Computed values

Compound, Case, Functional, Remark, Result
clean Si(001)-(2×1) surface, "band of the Si-C stretch of CH3 bonded to Si (mixed with the wag of SiH2 bonded to C and Ge; one mode per cell) at the reacting site after the step SiH3CH3(g) → SiH2CH3* + H* (at the two atoms of one dimer (bare Si and bare Ge)), 2.4 nm² cell", r2SCAN+rVV10, the product may have lower forms, mean length of the stretching bonds 1.868 Å; Cartesian force constant between the bond's two atoms (along the bond) 14.5 eV/Å²; share of the named motion in the band 66 %
α-cristobalite SiO2(101) surface with 4.9 single silanol groups per nm², "band of the antisymmetric C-H stretch of CH3 bonded to C (6 modes per cell) at the reacting site after the step O-H* + Hf(NEtMe)4 → O-Hf(NEtMe)3* + HNEtMe, 1.6 nm² cell", r2SCAN+rVV10, the product may have lower forms, mean length of the stretching bonds 1.094 Å; Cartesian force constant between the bond's two atoms (along the bond) 29.7 eV/Å²